DFT results

We ran r2SCAN+U on FeTiF7 in Imma, #74 and found that its largest atom-resolved magnetic moment is 4.09 μ_B, its magnetization is 0.00 T and its energy advantage of parallel spin alignment over the best alternative arrangement is -45 meV per magnetic atom.